Calculations on CaMg2Bi2(01-11) covered by gadolinium orthogallate (001), coincidence cell 2 with r2SCAN+rVV10 with HSE06 band edges (remark: 4f levels left out) yield a valence offset (film less substrate) of -4.30 eV and a conduction offset (film less substrate) of 0.953 eV.
With r2SCAN+rVV10 with HSE06 band edges, we obtain for ruthenium ditelluride (111) covered by lithium antimonide (111) a valence offset (film less substrate) of 0.933 eV and a conduction offset (film less substrate) of 1.26 eV.
With r2SCAN+rVV10 with HSE06 band edges, we obtain for aluminum tantalate (001) covered by nickel fluoride (101), coincidence cell 3 a valence offset (film less substrate) of -0.234 eV and a conduction offset (film less substrate) of 0.772 eV.
Calculations on trigonal silicon nitride (10-10) covered by AlGaN2(100) [wurtzite (11-20)] with r2SCAN+rVV10 with HSE06 band edges yield a valence offset (film less substrate) of -0.812 eV and a conduction offset (film less substrate) of -2.57 eV.
With r2SCAN+rVV10 with HSE06 band edges, we obtain for silicon(110) covered by Li2AgSb(110), coincidence cell 3 a valence offset (film less substrate) of 0.933 eV and a conduction offset (film less substrate) of 0.482 eV.
With r2SCAN+rVV10 with HSE06 band edges, we obtain for yttrium oxyfluoride (0001) covered by sodium lutetium sulfide (0001) a valence offset (film less substrate) of 3.09 eV and a conduction offset (film less substrate) of -0.323 eV.
Calculations on Cu3VS4(110) covered by ceria(110) with r2SCAN+rVV10 with HSE06 band edges yield a valence offset (film less substrate) of -2.08 eV and a conduction offset (film less substrate) of -0.602 eV.
Calculations on calcium sulfide (100) covered by cubic germanium telluride (100) with r2SCAN+rVV10 with HSE06 band edges yield a valence offset (film less substrate) of 2.35 eV and a conduction offset (film less substrate) of -0.767 eV.
Calculations on copper indium oxide (01-12) covered by indium arsenide (110) with r2SCAN+rVV10 with HSE06 band edges yield a valence offset (film less substrate) of 0.745 eV and a conduction offset (film less substrate) of -0.651 eV.
Calculations on hexagonal cadmium selenide (10-10) covered by SrZrN2(10-14) with r2SCAN+rVV10 with HSE06 band edges yield a valence offset (film less substrate) of 0.838 eV and a conduction offset (film less substrate) of 0.528 eV.
With r2SCAN+rVV10 with HSE06 band edges, we obtain for lanthanum rhodate (110) covered by niobium pentoxide (100) a valence offset (film less substrate) of -1.26 eV and a conduction offset (film less substrate) of 0.697 eV.
With r2SCAN+rVV10 with HSE06 band edges, we obtain for Ba2HfS4(110) covered by tungsten diselenide (0001) a valence offset (film less substrate) of 1.18 eV and a conduction offset (film less substrate) of 0.973 eV.
Calculations on monoclinic bismuth vanadate (110) covered by titanium trisulfide (10-1), coincidence cell 3 with r2SCAN+rVV10 with HSE06 band edges yield a valence offset (film less substrate) of 1.27 eV and a conduction offset (film less substrate) of -0.780 eV.
Calculations on Ba2ZrO4(001) covered by lithium fluoride (100) with r2SCAN+rVV10 with HSE06 band edges yield a valence offset (film less substrate) of -3.94 eV and a conduction offset (film less substrate) of 3.30 eV.
Calculations on sodium chloride (100) covered by antimony trisulfide (100) with r2SCAN+rVV10 with HSE06 band edges yield a valence offset (film less substrate) of 1.88 eV and a conduction offset (film less substrate) of -3.02 eV.
With r2SCAN+rVV10 with HSE06 band edges, we obtain for silver cobalt oxide (0001) covered by magnesium oxide (100), coincidence cell 2 a valence offset (film less substrate) of -2.48 eV and a conduction offset (film less substrate) of 1.42 eV.